{"compound": "monoclinic Sr2N2S", "space_group": "C2/c, #15", "method": "r2SCAN", "nearest neighbours (N–N) [Å]": 1.25, "nearest neighbours (Sr–N) [Å]": 2.48, "nearest neighbours (Sr–S) [Å]": 2.97}
{"compound": "monoclinic UScCa2O6", "space_group": "P21/c, #14", "method": "r2SCAN+U", "site moments (U) [μB]": 0.89}
{"compound": "rhombohedral ScLuN2", "space_group": "R-3m, #166", "method": "HSE06", "theoretical band gap [eV]": 0.83}
{"compound": "orthorhombic Ce2O9As2", "space_group": "Cmce, #64", "method": "r2SCAN + spin-orbit coupling", "valence spin splitting [meV]": 0.00, "valence spin splitting coefficient α [eV Å]": 0.00, "conduction spin splitting [meV]": 0.00, "conduction spin splitting coefficient α [eV Å]": 0.00}
{"compound": "Rb2Si4O9", "space_group": "P63/m", "method": "r2SCAN shifted to the HSE06 gap", "onset of direct absorption at 1 per μm [eV]": 7.94, "theoretical onset above band gap [eV]": 1.28, "onset of direct absorption at 10 per μm [eV]": 8.96, "direct absorption at 589 nm [per μm]": 0.00, "efficiency of an ideal solar cell 0.5 μm thick by direct absorption [%]": 0.0}
{"compound": "tetragonal CoTl3Br5", "space_group": "I4/mcm, #140", "method": "r2SCAN+U+rVV10 shifted to the HSE06 gap", "refractive index at long wavelengths": 2.15, "electronic permittivity": 4.64, "refractive index at 589 nm": 2.25, "birefringence at long wavelengths": 0.039, "birefringence at 589 nm": 0.047, "Abbe number": 17}
{"compound": "Cu3Au", "space_group": "Pmmn", "method": "r2SCAN", "mean Bader basin volume (Cu) [Å³]": 11.3, "mean Bader basin volume (Au) [Å³]": 18.2}
{"compound": "rhombohedral IrBa6F", "space_group": "R-3, #148", "method": "r2SCAN", "net magnetic moment [μB per atom]": 0.01}
{"compound": "monoclinic CrCeSr2O6", "space_group": "P21/c, #14", "method": "HSE06", "theoretical band gap [eV]": 2.53}
{"compound": "triclinic NbAg2CsCl8", "space_group": "P-1, #2", "method": "r2SCAN+rVV10 shifted to the HSE06 gap", "refractive index at long wavelengths": 2.17, "electronic permittivity": 4.70, "refractive index at 589 nm": 2.14, "birefringence at long wavelengths": 0.311, "birefringence at 589 nm": 0.628, "onset of direct absorption at 1 per μm [eV]": 1.05}
{"compound": "CdReO4Cl", "space_group": "C2/m", "method": "r2SCAN", "electrons per atom (filled shells, Cd 4d)": 9.9, "band centre from the valence band top (filled shells, Cd 4d) [eV]": -6.31, "electrons per atom (filled shells, Re 5d)": 3.8, "band centre from the valence band top (filled shells, Re 5d) [eV]": -5.09, "electrons per atom (filled shells, O 2p)": 4.8, "band centre from the valence band top (filled shells, O 2p) [eV]": -3.00}
{"compound": "orthorhombic Ga4Zn3Ag4", "space_group": "Pmmm, #47", "method": "r2SCAN", "mean Bader charge (Ag) [e]": -0.19, "mean Bader charge (Zn) [e]": 0.17, "mean Bader charge (Ga) [e]": 0.06}